DFT results

rVV10 gives Ga<sub>3</sub>Ag<sub>3</sub>S<sub>3</sub>Te<sub>2</sub>Se [P31m] (remark: without LO-TO splitting) a top zone-centre optical mode of 282 cm-1. DFT (LDA) predicts that MnPb2 [I4/mcm] (+3% shear strain between [110] and [001]) has a total magnetic moment per atom of 0.00 μB per atom. PET-MAD-S 1.6 (machine-learned potential) predicts that SnInCu<sub>2</sub>Ba [I-4m2] has a softest optical mode frequency at q = 0 (negative if unstable) of 82.94 cm-1. HISS predicts that Rh<sub>2</sub>ScSi<sub>2</sub> [I4/mmm] (fixed ScCu<sub>2</sub>Si<sub>2</sub> cell) has a theoretical band gap E<sub>g</sub> of 0.00 eV. PET-OMat-S (machine-learned potential) gives Al<sub>2</sub>In<sub>2</sub>PSbAs<sub>2</sub> [Pm] a ΔH<sub>f</sub> of -0.28 eV atom⁻¹. mTASK predicts that Ga<sub>2</sub>ScN<sub>3</sub> [Imm2] has a CBM effective mass of 0.32 m_e. DFT (LDA) gives Mn<sub>2</sub>NbZr [P4/mmm] a total magnetic moment per atom of 0.00 μB per atom. DFT-PBEsol predicts that AlInSc<sub>3</sub>N<sub>5</sub> [R3m] has a CBM effective mass of 0.45 m_e.